Computed values

Compound	Space group	System	Theory	Remark	Isotropic ⁶⁷Zn hyperfine coupling a [MHz]	Axial ⁶⁷Zn hyperfine coupling b (A∥ = a + 2b) [MHz]
InGaZnO4	P2/m	N on O's site next to Sn on Ga's site, Ga and Zn ordered in rows, charge +1, spin 1/2, on the O site with 2 Ga and 2 Zn at a mean 2.03 Å, about C1 symmetry, nucleus: Zn with 4 O at 1.93 to 2.04 Å, 2.52 Å from the atom with the most spin	r2SCAN on HSE06 geometries	the isotropic part lacks core polarization	-21.1	2.96
ZnO (zinc monoxide)	-	Li–vacancy complex (Li_Zn–V_Zn), charge -2, spin 1/2, about C1 symmetry, nucleus: Zn with 4 O at 1.93 to 1.98 Å, 1.97 Å from the atom with the most spin	r2SCAN on HSE06 geometries	the isotropic part lacks core polarization	-22.7	3.10